Simulation summary

DFT (r2SCAN) gives cubic Fe<sub>3</sub>Ag (Pm-3m) an electronic DOS in a window of about ±0.2 eV centered on the Fermi energy of 0.960 states/eV per atom, a spin polarization ratio near the Fermi energy of -74.53 %, an elastic tensor component C<sub>11</sub> of 121.2 GPa, an elastic tensor component C<sub>12</sub> of 128.2 GPa, an elastic tensor component C<sub>44</sub> of 3.93 GPa and a highest spin moment of any atom of 3.038 μB.

DFT-PBE gives antiperovskite MgCo<sub>3</sub>C (Pm-3m) (remark: doubtful) an electronic DOS in a window of about ±0.2 eV centered on the Fermi energy of 0.636 states/eV per atom and a spin polarization ratio near the Fermi energy of -58.12 %.

DFT-PBEsol gives TaVFe2 (P4/mmm) an electronic DOS in a window of about ±0.2 eV centered on the Fermi energy of 0.977 states/eV per atom, a Fermi-surface average of v<sub>F</sub> of 2.689 10⁵ m/s, a spin polarization ratio near the Fermi energy of -14.05 % and a highest spin moment of any atom of 0.235 μB.

DFT (LDA) gives trigonal AuCuSn<sub>2</sub> (P-3m1) (uniaxial strain ∥ [1-100]: +1.5%) (remark: doubtful: the k-mesh, or the interpolation on it, may be too coarse) an electronic DOS in a window of about ±0.2 eV centered on the Fermi energy of 0.343 states/eV per atom and a Fermi-surface average of v<sub>F</sub> of 10.89 10⁵ m/s.

DFT-PBEsol predicts that rhombohedral In<sub>5</sub>Sn (R32) (biaxial ε<sub>∥</sub> = -1%, (0001) plane) (remark: doubtful: the k-mesh, or the interpolation on it, may be too coarse) has an electronic DOS in a window of about ±0.2 eV centered on the Fermi energy of 0.506 states/eV per atom.

DFT-PBEsol gives orthorhombic Sc<sub>3</sub>FeC<sub>4</sub> (Immm) an electronic DOS in a window of about ±0.2 eV centered on the Fermi energy of 0.389 states/eV per atom, a spin polarization ratio near the Fermi energy of -7.17 % and a highest spin moment of any atom of 0.641 μB.

DFT (r2SCAN) predicts that orthorhombic TaMoC<sub>2</sub> (Pmm2) has an electronic DOS in a window of about ±0.2 eV centered on the Fermi energy of 0.597 states/eV per atom and a Fermi-surface average of v<sub>F</sub> of 3.787 10⁵ m/s.

DFT-PBE gives Nb2AsP (Imm2) (remark: doubtful) an electronic DOS in a window of about ±0.2 eV centered on the Fermi energy of 0.183 states/eV per atom.

DFT (r2SCAN) predicts that monoclinic ordered Ta<sub>0.4</sub>Nb<sub>0.6</sub>C (C2/m) has an electronic DOS in a window of about ±0.2 eV centered on the Fermi energy of 0.331 states/eV per atom.

DFT-PBEsol predicts that cubic Sr<sub>2</sub>NiMoS<sub>6</sub> (Fm-3m) has an electronic DOS in a window of about ±0.2 eV centered on the Fermi energy of 0.762 states/eV per atom.

DFT-PBE predicts that monoclinic IrCu<sub>3</sub> (C2/m) has an electronic DOS in a window of about ±0.2 eV centered on the Fermi energy of 0.678 states/eV per atom and a Fermi-surface average of v<sub>F</sub> of 3.773 10⁵ m/s.

DFT (r2SCAN) predicts that trigonal Li<sub>2</sub>CuN (P3m1) has an electronic DOS in a window of about ±0.2 eV centered on the Fermi energy of 0.089 states/eV per atom.

DFT-PBEsol gives hexagonal RuCu (P-6m2) (at the lattice parameters of CoCu) an electronic DOS in a window of about ±0.2 eV centered on the Fermi energy of 0.978 states/eV per atom and a Fermi-surface average of v<sub>F</sub> of 4.547 10⁵ m/s.

RPBE gives orthorhombic Fe<sub>2</sub>CuNi<sub>5</sub> (Pmmm) (biaxial ε<sub>∥</sub> = -0.5%, (001) plane) an electronic DOS in a window of about ±0.2 eV centered on the Fermi energy of 0.720 states/eV per atom, a spin polarization ratio near the Fermi energy of -51.45 % and a highest spin moment of any atom of 2.944 μB.

WC predicts that WMoSi4 (C2/m) (remark: doubtful: the average over energy may be far from the value at the Fermi level itself, and can even change the other way) has an electronic DOS in a window of about ±0.2 eV centered on the Fermi energy of 0.086 states/eV per atom.

r²SCAN+rVV10 predicts that beta-tin-type InSb (biaxial ε<sub>∥</sub> = +1%, (001) plane) has an electronic DOS in a window of about ±0.2 eV centered on the Fermi energy of 0.392 states/eV per atom and a Fermi-surface average of v<sub>F</sub> of 12.59 10⁵ m/s.

DFT-PBE predicts that L10 NiFe (P4/mmm) (biaxial ε<sub>∥</sub> = +3%, (100) plane) has an electronic DOS in a window of about ±0.2 eV centered on the Fermi energy of 0.654 states/eV per atom, a Fermi-surface average of v<sub>F</sub> of 4.562 10⁵ m/s, a spin polarization ratio near the Fermi energy of -37.08 % and a highest spin moment of any atom of 2.606 μB. Experiment gives unstrained Fe0.5Ni0.5 (alloy, Fm-3m) an ordered moment of 2.54 μB (single crystal, for Fe, 300 K, disordered, neutron scattering).

DFT (LDA) predicts that 1T-WS<sub>2</sub> (P-3m1) (at 0.5 gigapascals) has an electronic DOS in a window of about ±0.2 eV centered on the Fermi energy of 0.375 states/eV per atom and a Fermi-surface average of v<sub>F</sub> of 4.478 10⁵ m/s.

DFT-PBE predicts that NiAs-type MoN (P63/mmc) (+6.75% shear strain between [1-100] and [11-20]) has an electronic DOS in a window of about ±0.2 eV centered on the Fermi energy of 0.488 states/eV per atom and a Fermi-surface average of v<sub>F</sub> of 6.773 10⁵ m/s.

DFT-PBEsol predicts that rhombohedral ordered ZnSe<sub>0.5</sub>Te<sub>0.5</sub> (R-3m) has an electronic DOS in a window of about ±0.2 eV centered on the Fermi energy of 0.332 states/eV per atom and a Fermi-surface average of v<sub>F</sub> of 5.909 10⁵ m/s.

DFT (r2SCAN) predicts that tetragonal HfCu<sub>2</sub>Al (P4mm) has an electronic DOS in a window of about ±0.2 eV centered on the Fermi energy of 0.478 states/eV per atom and a Fermi-surface average of v<sub>F</sub> of 4.925 10⁵ m/s.

DFT-PBE gives cubic NaNdZr<sub>2</sub>O<sub>6</sub> (Fm-3m) an electronic DOS in a window of about ±0.2 eV centered on the Fermi energy of 0.847 states/eV per atom, a spin polarization ratio near the Fermi energy of 88.72 % and a highest spin moment of any atom of 2.998 μB.

DFT (LDA) gives rock-salt ZnTe (Fm-3m) an electronic DOS in a window of about ±0.2 eV centered on the Fermi energy of 0.492 states/eV per atom and a Fermi-surface average of v<sub>F</sub> of 6.819 10⁵ m/s.

DFT-PBEsol gives TiN (uniaxial strain ∥ [111]: +1.5%) an electronic DOS in a window of about ±0.2 eV centered on the Fermi energy of 0.408 states/eV per atom, a Fermi-surface average of v<sub>F</sub> of 7.215 10⁵ m/s, an energy difference ΔE with respect to the unstrained lattice of 2.724 meV per atom and an axial stress under uniaxial loading (tensile positive) of 6.488 GPa.